## gaseous Ga(PH3), name: (phosphine)gallium
binary-encounter-Bethe (BEB) theory on G0W0 levels//ωB97X-D3(BJ) results
remark: not checked against measurements
σ_ion (total, electron impact, 8 eV): 1.14 Å²
σ_ion (total, electron impact, 10 eV): 1.97 Å²
σ_ion (total, electron impact, 12 eV): 2.87 Å²
σ_ion (total, electron impact, 15 eV): 4.20 Å²
σ_ion (total, electron impact, 20 eV): 6.34 Å²
σ_ion (total, electron impact, 30 eV): 8.71 Å²